Compound, Space group, Case, Theory, Remark, Result
a-Al2O3 with an OH site density of 7.2 sites/nm², -, "reaction O-H* + WCl5 → O-WCl4* + HCl, 1.11 nm² supercell, gas pressure 10 Pa", transition-state theory on optB88-vdW//r2SCAN+rVV10, not checked against measurements; one patch of a glass that a learned potential made; the slab has a lower form; with estimated vibrations, "Arrhenius activation energy of the gaseous product's desorption step, 250 °C 0.33 eV; 250 °C desorption rate constant of the gaseous product, as log10(k/s⁻¹) 12.7"
SiC, P63mc, "decohesion between adjacent (01-12) planes, 4H crystal, C/C termination, one atomic plane divided between the two sides", r2SCAN meta-GGA, "this cut was chosen for its relaxed work, and a flat one may break fewer bonds", rigid decohesion energy at an opening of 0.15 Å 0.298 J m⁻²; rigid decohesion energy at an opening of 0.3 Å 1.038 J m⁻²; rigid decohesion energy at an opening of 0.45 Å 2.035 J m⁻²; rigid decohesion energy at an opening of 0.6 Å 3.155 J m⁻²; rigid decohesion energy at an opening of 0.68 Å 3.769 J m⁻²; rigid decohesion energy at an opening of 0.8 Å 4.680 J m⁻²
amorphous In-Ga-Zn-O (In:Ga:Zn = 1:1:2), -, "Zn atom (bonded to 4 O at 1.95 to 2.05 Å) (the lower in coupling of 2 such), defect-free, melt-quenched sample 1", r2SCAN with semicore states, such values missed their lab check; a learned potential made the glass, ⁶⁷Zn quadrupole coupling C_Q (eQV_zz/h) -17.8 MHz
the reaction CHCC* → CH* + C2* on Si-terminated TaSi2(10-12), -, -, optB88-vdW//rev-vdW-DF2, not checked against measurements; the surface itself rearranges, reaction energy with each species adsorbed separately 0.38 eV
Ce-doped tetragonal Hf0.5Zr0.5O2 (P42/nmc) with 6.25% of the cation sites substituted, -, "-3% biaxial strain relative to the polar phase's (001) plane, lowest-energy orientation for this phase, one Hf15Zr15Ce2O64 SQS cell", r2SCAN+rVV10, -, average effective coordination number of Ce 7.5; mean bond length at Ce sites 2.272 angstrom; average effective coordination number of Hf 6.4; mean bond length at Hf sites 2.122 angstrom; average effective coordination number of Zr 6.7; mean bond length at Zr sites 2.142 angstrom
zinc blende SiGe, -, "phosphorus substitutional on germanium adjacent to a silicon monovacancy (P_Ge–V_Si), an ordered alloy, charge 0, spin 1/2, about Cs symmetry, nucleus: Ge with 3 Si at 2.41 to 2.50 Å, 3.64 Å from the atom with the most spin, mean of 2 alike", HSE06 hybrid DFT, "rough, as it's sensitive to the k-mesh; the isotropic part lacks core polarization", ⁷³Ge Fermi contact hyperfine interaction -24.9 MHz; b(⁷³Ge) (hyperfine tensor with A∥ = a + 2b) -1.33 MHz
InAl7N8, Cm, "Zr on Al's site, an ordered alloy, on the 4b site with 4 N neighbours at a mean 1.90 Å", HSE06 hybrid DFT, this method missed its lab check on levels, FWHM at 300 K of the luminescence from hole capture by a centre of charge 0 0.62 eV
a-InGaZnO4, -, "O atom (bonded to 1 In and 2 Ga; 3.32 Å from the defect) at an O vacancy (charge 0; the missing O was bonded to 2 In and 1 Zn; nearest metals In at 1.7 Å, In at 2.0 Å, Zn at 2.6 Å, Ga at 3.4 Å and Ga at 3.7 Å)", HSE06 on r2SCAN geometries, such values missed their lab check; a learned potential made the glass, oxygen-17 quadrupolar coupling C_Q 5.78 MHz
SiH adsorbed on Rh(111) precovered with 7.0 SiCl per nm², -, 1.01 nm² cell, optB88-vdW//rev-vdW-DF2, the same calculation in rev-vdW-DF2 missed its lab check on clean surfaces, formation energy referenced to gas-phase SiH4 and H2 -1.62 eV; adsorption energy penalty vs. the clean surface (positive = weaker binding) 0.11 eV
"AlMe2(OiPr) adsorbed on bare cubic TaN(100), distorted", -, "coverage 0.65 per nm², intact", r2SCAN+rVV10, "the thin slab distorts; the surface is metastable, as it has a lower form", net Bader charge of the adsorbate 0.09 e; adsorption-induced work function change -0.25 eV
Σ27 (115)[1-10] symmetric tilt grain boundary in L12 Al3Sc, -, -, RPBE, not checked against measurements, grain boundary formation energy 0.797 J m⁻²
SiCl2OH on Si-terminated h-MoSi2(10-11), -, -, r2SCAN+rVV10//rev-vdW-DF2, the same calculation in rev-vdW-DF2 missed its lab check, "formation energy relative to H2O(g), SiH4(g), HCl(g) and H2(g) -3.83 eV"